N vacancy near the interface of SiO2 on the polar faces of Al0.25Ga0.75N, 0.7 Å into the Al0.25Ga0.75N from interface 2, the N face, (000-1), of Al0.25Ga0.75N against SiO2, total charge +1, reaction: among the atoms of the N vacancy + H2, a step that breaks Al-H, Ga-H, Ga-H and Si-H and forms Al-H, Ga-H, Ga-H and Si-H | HISS (remark: one path at one site in one model; a more direct path may be much lower; not checked against measurements) | forward barrier height 3.04 eV | Ea,rev 3.04 eV
m-HfO2, complex formed by a vacant oxygen site and substitutional silicon on the hafnium site, O site in a shell of 3 Hf, mean radius 2.08 Å, charge states +1 and 0 with net moments of 1 μB and 0 μB respectively, the +1 state being metastable | DFT-r2SCAN (remark: one charge is never the lowest (negative U); the host also self-traps holes; such values missed their lab check) | emission linewidth at 0 K for hole capture by the 0 charge state 0.55 eV
polar orthorhombic (Pca21) HfO2 with La on 6.25% of the cation sites and Nb on 6.25% of the cation sites, 0% biaxially strained (001) film, disorder represented by a single Hf28La2Nb2O64 SQS, concerted polarization flip, polar and spacer layers exchanging roles | DFT (LDA) (remark: the same calculation in r2SCAN+rVV10 missed its lab check; real films switch at far lower fields) | Ec (intrinsic, max. path slope, forward) 16.0 MV/cm | ideal coercive field from the steepest point of the switching energy profile, backward 30.7 MV/cm
interstitial O in amorphous In2O3, at a site where it rests at charge 0 as a peroxide ion, with O bonded to In at 2.15 Å, In at 2.40 Å, and O bonded to In at 2.20 Å, In at 2.23 Å, In at 2.26 Å, Fermi level at the conduction band minimum, against ½O2 | HSE06 (relaxed in HSE06) (remark: a learned potential made the glass; not checked against measurements, and a related check on crystals missed; one site in one model) | E_f (q = -2) -0.13 eV
an extra B atom in amorphous Al60Ti40, in one cell, at the highest saddle of the easiest endless path, with nearby atoms Al 2.13, Al 2.18, Ti 2.23, Ti 2.46, Ti 2.55, Ti 2.58 Å away | DFT-r2SCAN (remark: a learned potential made the glass) | lowest of three B normal-mode frequencies (imaginary), host fixed 181 cm-1 | vibrational wavenumber of B in the frozen host (intermediate of three modes) 417 cm-1 | ω_max of the three B vibrational modes in the frozen-host approximation 569 cm-1
alpha-Al2O3 (space group R-3c), Ca on Al's site, charge +1, spin 1, about C1 symmetry, nucleus: Al with 6 O at 1.80 to 2.05 Å, 2.0 Å from the atom with the most spin, mean of 2 alike | DFT-HSE06 | e²qQ/h of ²⁷Al 5.21 MHz | quadrupole asymmetry parameter 0.27 | site spin magnetisation (Voronoi-cell integration) -0.007 electrons | s-orbital spin population in the atom's PAW sphere -0.002 electrons | p-orbital spin population in the atom's PAW sphere -0.003 electrons | integrated d spin density inside the atomic PAW sphere -0.002 electrons
clean hexagonal La2O3(0001), surface O atom (bonded to O and 3 La; 1.5 Å below the adsorbate-free surface's top heavy atom) beside reacted XeF2 (split into Xe (on La) and 2 × F (on La)), adsorption density 0.83 nm⁻² | r2SCAN+rVV10 (remark: other products may be lower) | bond distance R(O–O) 1.46 Å | length of the shortest oxygen–lanthanum bond 2.41 Å | O-La bond length (max) 2.56 Å
wurtzite AlN (space group P63mc), Ge on Al's site next to Ge on Al's site, charge -1, spin 1/2, about Cs symmetry, nucleus: Ge with 3 N at 2.02 to 2.04 Å, part of the defect, 2.81 Å from the atom with the most spin | r2SCAN on HSE06 geometries (remark: this charge is never the stable one) | nuclear quadrupole coupling constant CQ of ⁷³Ge 43.7 MHz | site spin magnetisation (Voronoi-cell integration) 0.090 electrons
zinc-blende GaAs, complex formed by substitutional oxygen on the arsenic site and a gallium antisite on the arsenic site, charge 0, spin 1/2, about C1 symmetry, nucleus: As with 4 Ga at 2.46 to 2.52 Å, 3.77 Å from the atom with the most spin | PBEsol on HSE06 geometries | ⁷⁵As NQCC 31.4 MHz | site spin magnetisation (Voronoi-cell integration) 0.072 electrons
reaction WOCl4* + Si* → WOCl3* + SiCl* on Si-terminated tetragonal WSi2(112) precovered with 12.1 O per nm², lateral cell area: 1.24 nm² | r2SCAN+rVV10//rev-vdW-DF2 (remark: the same calculation in rev-vdW-DF2 missed its lab check on clean surfaces' barriers; the surface itself rearranges; it may split as it lands; the layer rearranges into a higher form than its reference, and a lower one may exist; the barrier may be far too high, as the path may not begin at the reactant's lowest pose; may include a further rebuilding of the surface; a lower path may have been missed) | E_act vs. separately adsorbed reactants 5.37 eV
Si diffusion in bulk hcp Ru | DFT-PBEsol (remark: the same calculation in r2SCAN missed its lab check) | relative energy of substitutional Si, referenced to the most stable Si state there 0.00 eV | energy of the Si–vacancy complex on Ru sites above the most stable Si configuration there 2.74 eV
Ag(111) (clean surface), ordered monolayer of the thiol C11H22S (R-SH → RS* + ½ H2, R = undec-10-enyl), molecular coverage 3.97 nm⁻², 2 per periodic cell | rev-vdW-DF2 (remark: not checked against measurements; without the metal adatoms that real thiolates bind) | average reaction energy per adsorbate (uncoated surface and gas as reference, negative = favourable) -1.52 eV | areal reaction energy ΔE/A (uncoated surface and gas as reference, ΔE < 0 favorable) -6.0 eV/nm²
S diffusion along the coincidence interface of Ir(111) with N-terminated wurtzite AlN(000-1), near-coincidence 4:3 cell, rotated through 30°, AlN layer under 1% and 1% in-plane strain | DFT-PBEsol (remark: the same calculation in r2SCAN missed its lab check; an idealized interface) | energy change on segregation from the lowest-energy site in bulk Ir (negative if energetically favourable) -2.61 eV
β-Ga2O3, complex formed by substitutional zinc on the gallium site and substitutional carbon on the oxygen site, defect charge +3, 3-fold O site (O–Ga 1.84–1.94 Å) and 4-fold Ga site (Ga–O 1.84–1.87 Å) | DFT-r2SCAN | Bader charge on a single O atom at 1.7 Å from the defect centre -1.28 e | Bader charge on a single O atom at 1.8 Å from the defect centre -1.29 e | Bader charge on a single Ga atom at 2.0 Å from the defect centre 1.35 e | Bader charge on a single O atom at 2.5 Å from the defect centre -1.27 e | Bader charge on a single O atom at 2.9 Å from the defect centre -1.28 e | Bader charge on a single O atom at 3.0 Å from the defect centre -1.30 e
non-crystalline In–Ga–Zn oxide with [In]:[Ga]:[Zn] = 2:3:1, Ga atom (bonded to 4 O; 3.49 Å from the defect) at an O vacancy holding one H (charge -1; as H on metal; the missing O was bonded to 2 In and 2 Ga; nearest metals Ga at 1.8 Å, In at 2.4 Å, Ga at 2.5 Å, In at 3.1 Å and In at 3.3 Å) | DFT-r2SCAN (remark: such values missed their lab check; a learned potential made the glass; it may ionize in a larger cell; metals trap two of the electrons, and in HSE06 such forms are almost never as stable as charge +1) | ⁷¹Ga quadrupolar coupling constant C_Q 13.0 MHz | η (EFG) 0.66
fluorinated (111) face of bixbyite-structured Y2O3 carrying 3.1 bridging fluorine atoms per square nanometer, C atom (in C5HF6O2; bonded to 3 F and C; C-F 1.33 to 1.35 Å, C-C 1.54 Å) of reacted hexafluoroacetylacetone (enol) (split into C5HF6O2 (on Y) and H (on O)), adsorption density 0.52 nm⁻² | r2SCAN+rVV10 (remark: other products may be lower) | height above the topmost non-hydrogen atom of the adsorbate-free surface 2.7 Å
non-crystalline In–Ga–Zn oxide with [In]:[Ga]:[Zn] = 3:1:1, Zn atom (bonded to 4 O; 2.78 Å from the defect) at interstitial H (charge -1; as H on metal; nearest metals Zn at 1.7 Å, In at 1.8 Å, Zn at 2.8 Å, Ga at 3.1 Å and In at 3.2 Å) | HSE06 on r2SCAN geometries (remark: such values missed their lab check; a learned potential made the glass; usually not the lowest form at this charge) | ⁶⁷Zn quadrupolar coupling constant C_Q 34.4 MHz
α-cristobalite SiO2 (101) with silanol number αOH = 4.9 nm⁻² (single silanols), surface Si atom (bonded to 4 O, and to N of the adsorbate; 1.2 Å below the adsorbate-free surface's top heavy atom) beside the adsorbed product of the step O-AlMe2* + N2H4 → O-AlMe(NHNH2)* + CH4 (earlier: AlMe3 monomer binds at O-H and loses Me as CH4), adsorption density 0.61 nm⁻² | HSE06 ΔSCF on r2SCAN+rVV10 geometries (remark: its lab check passed, but had no case like this; the product may have lower forms) | binding energy Eb of the silicon 2p3/2 level with respect to the vacuum level of the surface without adsorbates (calibrated to one measured line) 109.16 eV | silicon 2p3/2 core-electron binding energy shift (ΔCEBE) from the same level in the substrate 0.47 eV
Si0.5Ge0.5(100)-(2×1) with one H on each dimer atom, then O added at 19.6 per nm², recoil ejection of OH from the surface, center-of-mass impulse on OH along the outward normal, with its O atom 1.43 Å below the highest atom and 1 O-Si bond to the substrate, cell area 1.22 nm², T = 0 K | DFT-r2SCAN | O–Si distance (bond to the surface, before recoil) 1.63 Å | pre-kick O-H bond length in the group 0.96 Å | summed Bader atomic charges of the moiety before the momentum kick -0.80 e | Bader charge on the kicked O atom before the kick -1.45 e
amorphous indium-zinc oxide (2:1 In:Zn), O atom (bonded to 3 In; 3.74 Å from the defect) at interstitial H (charge +1; as a hydroxyl; nearest metals Zn at 2.4 Å, In at 2.6 Å, In at 2.7 Å, In at 2.7 Å and Zn at 3.0 Å) | DFT-r2SCAN (remark: not checked against measurements; a learned potential made the glass; includes a lasting rearrangement of the glass; without the cell's charged background, about 0.2 eV higher per unit of positive charge; with the core hole its sign may differ) | O 1s binding energy shift in the initial-state approximation, relative to the O mean in the pristine film -0.11 eV | initial-state ΔBE(O 1s) vs. the same atom without the defect 0.06 eV
zb-Al0.75Sc0.25N:Mg,Zr with Mg on 2.08% and Zr on 2.08% of cation sites, zero stress, one Al34Sc12ZrMgN48 special quasirandom structure (SQS) | r2SCAN+rVV10 | volume per cation site 22.93 Å^3
a-InGaZnO4 obtained at a quenching rate of 270 K ps⁻¹, O atom (bonded to 2 Ga and 1 Zn; 3.34 Å from the defect) at interstitial H (charge +1; as a hydroxyl; nearest metals Zn at 2.3 Å, Zn at 2.5 Å, Ga at 2.7 Å, Ga at 3.0 Å and In at 3.0 Å) | DFT-r2SCAN (remark: not checked against measurements; a learned potential made the glass; without the cell's charged background, about 0.2 eV higher per unit of positive charge; with the core hole its sign may differ) | O 1s binding energy shift in the initial-state approximation, relative to the O mean in the pristine film 0.21 eV | initial-state ΔBE(O 1s) vs. the same atom without the defect -0.03 eV
NbAl3 (space group I4/mmm), D022 structure, under a constant hydrostatic pressure of 8 GPa, in tension along [001], other stresses relaxed, stress and strain counted from the hydrostatic state | DFT-r2SCAN | minimum phonon frequency over q-points commensurate with a small supercell at a tensile strain of 15% (excluding acoustic modes at Γ, imaginary given as negative) 2.20 THz | minimum phonon frequency over q-points commensurate with a small supercell at a tensile strain of 17.5% (excluding acoustic modes at Γ, imaginary given as negative) 0.31 THz
non-crystalline In–Ga–Zn oxide with [In]:[Ga]:[Zn] = 3:2:1, O atom (bonded to 1 In, 1 Ga and 1 Zn; 3.31 Å from the defect) at an O vacancy (charge 0; the missing O was bonded to 3 In; nearest metals In at 1.7 Å, In at 2.0 Å, In at 2.3 Å, Ga at 3.0 Å and Ga at 3.5 Å) | HSE06 on r2SCAN geometries (remark: such values missed their lab check; a learned potential made the glass; the sign means little, as η is near 1) | ¹⁷O NMR quadrupolar coupling parameter C_Q 4.42 MHz